baddeleyite-type HfO₂, Sn–Zr defect pair (Sn_Hf–Zr_Hf), charge -1, spin 1/2, about C1 symmetry, nucleus: O with 3 Hf at 2.11 to 2.20 Å and 1 Sn at 2.36 Å, 2.36 Å from the atom with the most spin | DD-PBE0 on HSE06 geometries (remark: this charge is never the stable one) | isotropic ¹⁷O hyperfine coupling a: -50.1 MHz | axial ¹⁷O hyperfine coupling b (A∥ = a + 2b): -7.49 MHz | quadrupole coupling eQVzz/h of ¹⁷O: -0.73 MHz | net spin on the atom (in its Voronoi cell): 0.062 electrons
sapphire (Al₂O₃), Hf–Zn defect pair (Hf_Al–Zn_Al), charge -1, spin 1/2, about C1 symmetry, nucleus: O with 3 Al at 1.81 to 1.94 Å and 1 Hf at 2.08 Å, 2.08 Å from the atom with the most spin | PBEsol on HSE06 geometries | isotropic ¹⁷O hyperfine coupling a: 2.93 MHz | axial ¹⁷O hyperfine coupling b (A∥ = a + 2b): -5.48 MHz | quadrupole coupling eQVzz/h of ¹⁷O: 2.07 MHz | net spin on the atom (in its Voronoi cell): 0.067 electrons